Simulation summary

DFT-r2SCAN predicts that Ir on Al's site in Al7BN8 (Cm) (an ordered alloy, on the 4b site with 4 N neighbours at a mean 1.90 Å) has a QTAIM charge of the Ir atom with the defect in the +3 charge state of 1.47 e, a QTAIM charge of the Ir atom with the defect in the +2 charge state of 1.27 e, a QTAIM charge of the Ir atom with the defect in the +1 charge state of 1.02 e, a QTAIM charge of the Ir atom with the defect in the -1 charge state of 0.34 e, a QTAIM charge of the Ir atom with the defect in the -2 charge state of -0.18 e and a QTAIM charge of the Ir atom with the defect in the -3 charge state of -0.69 e.
ωB97M-V//ωB97X-D3(BJ) predicts that gaseous NiF(iPr-amd) (name: (N,N'-diisopropylacetamidinato)fluoronickel) (remark: a ground state's spin is unsure) has a positive-ion energy change on relaxing from the neutral's geometry of -0.25 eV.
RPBE//r2SCAN+rVV10 predicts that the ligand transfer O* + TiF4 → O-TiF3* + F*, which hands F to a top Sn atom (originally bonded to 5 O) on uncovered (110) surface of SnO2 in the rutile structure (1.29 nm² cell) (remark: not checked against measurements; sensitive to the slab's thickness) has a reactant adsorption energy before reaction (negative means binding) of -0.87 eV and an energy change from the separated reactants to the product of -0.66 eV.
DFT-HSE06 predicts that the Sn-Ca pair (SnGa–CaGa) in GaN (charge +1, spin 1/2, about C1 symmetry, nucleus: N with 3 Ga at 1.95 to 1.99 Å and 1 Ca at 2.24 Å, with the most spin) has an integrated p spin density inside the atomic PAW sphere of 0.505 electrons.
harmonic transition-state theory on optB88-vdW//rev-vdW-DF2 predicts that the reaction Zr(CH3CH(CH2)CH3)CpCl2* + H* → ZrCpCl2* + CH3CH(CH3)CH3* on Al-terminated D023-ZrAl3(110) (remark: the same calculation in rev-vdW-DF2 missed its lab check on barriers) has a log10 of the forward rate constant in s⁻¹ at 200 °C, per site at unit coverages of 6.3, a log10 of the forward rate constant in s⁻¹ at 300 °C, per site at unit coverages of 7.5, a log10 of the forward rate constant in s⁻¹ at 400 °C, per site at unit coverages of 8.4 and a log10(k_rev/s⁻¹) at 300 °C, per site at unit coverages of -2.1.
HSE06 on r2SCAN geometries predicts that an O atom (bonded to 4 In; 3.02 Å from the defect) at an O vacancy (charge +2; the missing O was bonded to 4 In; nearest metals In at 2.1 Å, In at 2.2 Å, In at 2.4 Å, In at 2.6 Å and In at 3.5 Å) in amorphous In-Ga-O with In:Ga = 3:1 (remark: such values missed their lab check; a learned potential made the glass; the structure isn't a minimum in HSE06) has a ¹⁷O quadrupolar coupling constant C_Q of -1.92 MHz.
LAK on r2SCAN geometries predicts that a Zn atom (bonded to 4 O; 3.47 Å from the defect) at interstitial H (charge -1; as H on metal; nearest metals Zn at 1.7 Å, In at 1.9 Å, In at 2.8 Å, Zn at 2.8 Å and Zn at 2.9 Å) in amorphous In-Zn-O with In:Zn = 1:5 (remark: such values missed their lab check; a learned potential made the glass; usually not the lowest form at this charge) has a ⁶⁷Zn NQCC (C_Q) of 27.0 MHz.
rev-vdW-DF2 predicts that an ordered monolayer of the phosphonic acid C11H25O3P (R-PO(OH)2 → RPO3H* + ½ H2, R = undecyl) on clean Pt(111) (5 molecules per nm², 1 per cell) (remark: this kind of calculation missed its lab check; such tilts were far too large; includes a rearrangement of the surface) has a chain tilt θt away from the perpendicular to the surface of 33 deg.
PBEsol on HSE06 geometries gives Be on Ga's site next to F on O's site in beta-Ga2O3 (C2/m) (charge +1, spin 1/2, on the Ga site with 4 O at a mean 1.84 Å and the O site with 3 Ga at a mean 1.91 Å, about C1 symmetry, nucleus: F with 1 Be at 1.71 Å, part of the defect, 2.63 Å from the atom with the most spin) (remark: in a test radical the isotropic part was over 25% off the all-electron value) an isotropic ¹⁹F hyperfine coupling constant of 1.15 MHz and a ¹⁹F dipolar hyperfine coupling T (A∥ = A_iso + 2T) of 16.1 MHz.
HSE06 on r2SCAN geometries gives an O atom (bonded to 2 In and 1 Zn; to 2 In and 2 Zn without the defect; 3.76 Å from the defect) at interstitial H (charge +1; as a hydroxyl; nearest metals Zn at 2.3 Å, Zn at 2.4 Å, Ga at 2.8 Å, Zn at 3.1 Å and Ga at 3.2 Å) in amorphous In-Ga-Zn oxide (In:Ga:Zn = 1:1:2) (remark: such values missed their lab check; a learned potential made the glass) a ¹⁷O quadrupolar coupling constant C_Q of -2.58 MHz.
rev-vdW-DF2 gives adsorbed AlHCl2 → adsorbed AlCl2 + adsorbed H on η2-CuAl(001) with Al/Cu termination, lattice axes labelled so that b < c < a (remark: this method puts whole depositions too far uphill) a reaction energy with each species adsorbed separately of 0.26 eV.
rev-vdW-DF2 gives the reaction AlH(CH3)2* → Al(CH3)2* + H* on Al-terminated RuAl(100) precovered with 1.9 dmbd per nm² (1.61 nm² cell, dmbd: 2,3-dimethylbutadiene) (remark: this method missed its lab check on clean surfaces' barriers) an activation energy from the adsorbed reactant of 1.28 eV and an energy of the activated complex relative to the reactant in the gas phase of -0.49 eV.
r2SCAN+rVV10 predicts that the band of the rock of CH2 bonded to two Mo and N (mixed with the twist of CH2 bonded to two Mo and N; one mode per cell) at the reacting site after the step NMe2* → MeN=CH2* + H* (earlier: NMe2 is adsorbed alone) on clean Mo(110) (1.1 nm² cell) (remark: not checked against measurements; the product may have lower forms) has a surface-normal component of the infrared intensity per cell of 1.1 km/mol.
r2SCAN with a full core hole predicts that an O atom (of a hydroxyl; neighbours In at 2.20 Å (which has 6 O), In at 2.21 Å (6 O), In at 2.38 Å (5 O); H at 0.967 Å; 0.97 Å from the defect) at interstitial H (charge +1; as a hydroxyl; nearest metals In at 2.6 Å, In at 2.7 Å, In at 2.7 Å, In at 3.0 Å and In at 3.1 Å) in amorphous 4:1:1 indium-gallium-zinc oxide (1 eV broadening, energy scale calibrated to ZnO's measured peak) (remark: not checked against measurements; a learned potential made the glass) has an oxygen K-edge photoabsorption cross section at peak 1 of 2 of 1.37 Mb and a cross section at the 2nd of 2 maxima in the O K-edge NEXAFS of 0.86 Mb.
DFT-r2SCAN predicts that N on O's site with added H near the interface of amorphous Al2O3 on amorphous InGaZnO4 (6.6 Å into the amorphous InGaZnO4 from interface 2) (remark: one site in one model; includes a wider rearrangement of the stack; an unsure charge correction; the passivant doesn't stay bonded at the defect; not checked against measurements) has a detachment energy of hydrogen as a free atom, with the charge state staying at +5 of 2.40 eV, a detachment energy of hydrogen as a free atom, with the charge state staying at +4 of 3.03 eV and a detachment energy of hydrogen as a free atom, with the charge state staying at +3 of 3.12 eV.
ωB97X-D3(BJ) gives the gas-phase addition OsO4 + BCl3 → OsO3(BCl2O)Cl a B···Cl distance for the cleaved bond in the product of 3.26 angstrom, a Mayer bond order between the formerly bonded B and Cl atoms in the product of 0.00, an Os–Cl internuclear separation for the product's new bond of 2.31 angstrom, a Mayer bond order of the product's new osmium–chlorine bond of 0.95, a B–O internuclear separation for the product's new bond of 1.34 angstrom and a Mayer bond order of the product's new boron–oxygen bond of 1.33.